LAK on r²SCAN geometries gives an In atom (neighbours O at 2.08, 2.09 and 2.16 Å; nearest metal Ga at 3.32 Å; 2.11 Å from the defect) with the most spin in its sphere at an O vacancy (charge +1; the missing O was bonded to 2 In and 1 Zn; nearest metals In at 2.1 Å, Zn at 2.5 Å, In at 2.5 Å, Ga at 3.1 Å and Ga at 3.6 Å) in a-InGaZnO4 at a low density of 4.75 g/cm³ (remark: a learned potential made the glass; this form is never the stable one in HSE06) a s-projected atomic spin population (PAW sphere) of 0.168 electrons, an on-site p spin magnetisation within the PAW radius of 0.087 electrons and a spin-up minus spin-down d occupation in the atom's PAW sphere of -0.004 electrons.